Formula & System & Functional & Remark & Result \\
\hline
monoclinic Ga$_2$O$_3$ & - & DFT (r2SCAN) & - & highest phonon frequency 24.1 THz; direction-averaged longitudinal sound speed 7.13 km/s \\
N-vacancy defect near the interface between Si$_3$N$_4$ and Si(001) & 3.3 Å into a-Si$_3$N$_4$ from interface 2, 3 Si neighbors, E$_F$ = E$_{VBM}$(Si), N$_2$ molecule reference & hybrid DFT (HSE06) & one site in one model; not checked against measurements & formation energy (charge 0) 3.96 eV; formation energy (charge -1) 3.96 eV \\